Simulation summary

crystal, symmetry, theory, remark, energy of formation [eV per atom]
NiRu2Al3, P-3m1, HSE, doubtful: it includes the strain energy of another functional's geometry, -0.90
Au₃VS₃Se, R3m, r²SCAN+SOC, -, -0.32